According to PBE0-D3(BJ)/SMD//B3LYP-D4, the aqueous cleavage of the Ge-O bond of GeH2(GeH3)-OH (a cluster model of germanium) by OH⁻ (3 further explicit waters, etchant at 1 mol/L, associative path) (remark: this method missed its lab check) has a Gibbs free energy of the reactant complex relative to the separated reactants at 25 °C of 11.9 kJ mol⁻¹, a ΔG_TS1 referenced to the separate reactants (Ge–O bond making and H transfer, T = 25 °C) of 42.0 kJ mol⁻¹, a relative Gibbs energy of the intermediate adduct (25 °C, separated reactants taken as zero) of 36.0 kJ mol⁻¹, a ΔG(TS2, Ge–O cleavage + H transfer) vs. separated reactants at 25 °C of 42.7 kJ mol⁻¹ and a ΔG of the product complex vs. separated reactants (25 °C) of 12.0 kJ mol⁻¹. According to r2SCAN, an O atom (bonded to 1 In and 3 Ga; 2.82 Å from the defect) at an O vacancy (charge 0; the missing O was bonded to 2 In and 2 Ga; nearest metals In at 1.8 Å, Ga at 2.1 Å, Ga at 2.1 Å, In at 2.6 Å and Ga at 3.3 Å) in a-InGaO (In:Ga = 1:2) (remark: such values missed their lab check; a learned potential made the glass) has an electric quadrupole coupling constant C_Q of the O-17 nucleus of -3.63 MHz and an asymmetry parameter of the nuclear quadrupole interaction of 0.58. At the r2SCAN level, a Si substitutional on Hf paired with a Ta substitutional on Hf in monoclinic hafnia (space group No. 14) (charge +1) shows a Bader charge of one O atom 3.3 Å from the defect center of -1.30 e, a Bader charge of one O atom 3.5 Å from the defect center of -1.47 e, a Bader charge of one O atom 3.6 Å from the defect center of -1.27 e, a Bader charge of one O atom 3.8 Å from the defect center of -1.26 e, a Bader charge of one Hf atom 4.0 Å from the defect center of 2.66 e and a Bader charge of one Hf atom 4.5 Å from the defect center of 2.65 e. According to r2SCAN on HSE06 geometries, a P substitutional on C paired with the O interstitial in 4H-silicon carbide (4H polytype, charge 0, spin 1/2, on the quasi-cubic site of C, about C1 symmetry, nucleus: Si with 1 O at 1.62 Å and 3 C at 1.85 to 1.89 Å, with the most spin) (remark: this charge is never the stable one; probably depends on the cell's size; sensitive to the k-mesh) has a ∫(ρ↑ − ρ↓) dV over the atom's Voronoi cell of 0.170 electrons. At the r2SCAN level, an O atom (bonded to 3 Ga; 2.69 Å from the defect) at an O vacancy (charge +2; the missing O was bonded to 1 In, 1 Ga and 1 Zn; nearest metals Ga at 2.4 Å, Zn at 2.6 Å, In at 2.6 Å, Ga at 2.8 Å and Ga at 2.9 Å) in non-crystalline In–Ga–Zn oxide with [In]:[Ga]:[Zn] = 1:4:1 (remark: not checked against measurements; a learned potential made the glass; without the cell's charged background, about 0.2 eV higher per unit of positive charge; with the core hole its sign may differ) shows an O 1s BE shift (initial state only) vs. mean O BE of the defect-free film of 1.03 eV and a ΔEB(O 1s, initial state) with respect to the same site in the defect-free cell of 0.49 eV. According to r2SCAN on HSE06 geometries, a Ca substitutional on Al paired with the H interstitial in α-aluminum oxide (space group No. 167) (charge +2, spin 1, about C1 symmetry, nucleus: O with 3 Al at 1.87 to 1.97 Å, 1 O at 2.14 Å and 1 Ca at 2.16 Å, 5.79 Å from the atom with the most spin) has a ¹⁷O NQCC of -6.31 MHz and a ∫(ρ↑ − ρ↓) dV over the atom's Voronoi cell of 0.423 electrons. At the HSE06 level, a Co substitutional on Y in bixbyite yttria (on the Y site with 6 O neighbours at a mean 2.28 Å, net spin 3 μB at charge -1 and 2 μB at charge -2, in a metastable form at charge -1) (remark: one vibration describes it poorly; such values missed their lab check) shows an electron–phonon coupling strength (Huang–Rhys factor) in charge state -1, from the geometry of charge state -2 of 59, a ħω_eff, charge state q = -1, along the -1/-2 configuration coordinate of 22 meV, an electron–phonon coupling strength (Huang–Rhys factor) in charge state -2, from the geometry of charge state -1 of 66 and a ħω_eff, charge state q = -2, along the -1/-2 configuration coordinate of 20 meV. At the r2SCAN+rVV10 level, the ligand transfer F* + HBr → Br* + HF, which hands Br to a top Si atom (originally bonded to 3 O and 1 F) on crystalline SiO2 in the α-cristobalite form, (101) face, with 4.9 F atoms/nm² (1.63 nm² cell) shows a ZPE correction to the activation energy from the adsorbed state of -0.02 eV, a zero-point energy correction to the transition-state energy, relative to the separated reactants of 0.00 eV, a ZPE correction to the adsorption energy before reaction of 0.02 eV and a zero-point contribution to the reaction energy with reactants and products both at infinite separation of 0.03 eV. At the optB88-vdW//rev-vdW-DF2 level, the reaction Pt(CH2CHCH2)2* → Pt(CH2CHCH2)* + CH2CHCH2* on Si-terminated PtSi(011) (axes b < a < c) precovered with 17.7 Pt per nm² (1.58 nm² cell) (remark: the same calculation in rev-vdW-DF2 missed its lab check on clean surfaces' barriers; the surface itself rearranges; it binds differently on the clean surface) shows a change in transition-state energy from the clean surface, with both energies relative to the gas of 0.22 eV. According to harmonic transition-state theory on optB88-vdW//rev-vdW-DF2, the reaction N(CH3)2* → CH3NCH2* + H* on Si-terminated TaSi2(10-12) precovered with 11.8 Si per nm² (1.53 nm² cell) (remark: the same calculation in rev-vdW-DF2 missed its lab check on clean surfaces' barriers) has a log10 of the forward rate coefficient in s⁻¹ at 200 °C of -0.9, a log10 of the forward rate coefficient in s⁻¹ at 300 °C of 1.4, a log10 of the forward rate coefficient in s⁻¹ at 400 °C of 3.1 and a log₁₀(k_−1/s⁻¹), reverse step, per site with θ = 1 for each reacting adsorbate, T = 300 °C of -0.6. According to PBEsol, Au migration in bulk Rh (remark: the same calculation in r2SCAN missed its lab check) has an activation energy for diffusion (including any defect formation energy) of 3.81 eV. At the r2SCAN ΔSCF level, a Ga atom (neighbours O at 1.79, 1.85, 1.86 and 1.90 Å; nearest metal Ga at 2.77 Å) in a-GaZnO (Ga:Zn = 1:2) (defect-free, quenched sample 6) (remark: not checked against measurements; a learned potential made the glass) shows a gallium 2p core-level binding energy minus its mean value in the film without defects of -0.18 eV. At the r2SCAN on r2SCAN+rVV10 geometries level, a surface O atom (bonded to H and Zr, and to Hf of the adsorbate; 0.5 Å above the adsorbate-free surface's top heavy atom) beside intact adsorbed HfF4 on hydroxylated monoclinic ZrO2(-111) surface (4.5 bridging OH/nm²) (coverage 0.75 per nm²) (remark: a bond of the surface opens) shows a Q_Bader of O (ground state) of -1.32 e and a final-state Bader charge of O, including the core-hole charge of -0.80 e. At the PBEsol on HSE06 geometries level, a Mn substitutional on Ga paired with a P substitutional on N in wurtzite gallium nitride (charge 0, spin 2, about C3v symmetry, nucleus: Ga with 4 N at 1.92 to 1.96 Å, 3.25 Å from the atom with the most spin, mean of 6 alike) shows an e²qQ/h for ⁶⁹Ga of -7.03 MHz and a ∫(ρ↑ − ρ↓) dV over the atom's Voronoi cell of 0.014 electrons. According to PBEsol, germanium atoms randomly occupying copper lattice sites in copper (space group No. 225) (12.0 per 100 lattice sites) has a ρ of 9.09 g/cm^3 and a volumetric strain with respect to the ideal crystal with an equal number of sites (error bar of at least 0.5 percentage points) of 4.8 %. According to HSE06, a B substitutional on Mg paired with a F substitutional on O in rock-salt magnesium oxide (charge +1, spin 1/2, about Cs symmetry, nucleus: B with 3 O at 1.51 to 1.53 Å and 3 Mg at 2.53 to 2.54 Å, part of the defect and with the most spin) (remark: in a test radical the isotropic part was over 25% off the all-electron value) has an a_iso(¹¹B) of 597 MHz and a ¹¹B anisotropic hyperfine constant b (A∥ = a + 2b) of 37.1 MHz.